Simulation summary

formula	case	method	zero-point correction to the reaction energy (to the separated products) [eV]
otherwise clean GaAs(110) surface	reaction AsH2* + H* → AsH* + H2(g) (elimination from an adsorbed fragment; the group's H leaves with the other site's H, and its As atom bonds to that site) at two bonded surface atoms (Ga-AsH2 and As-H), 1.35 nm² cell	r2SCAN+rVV10	-0.13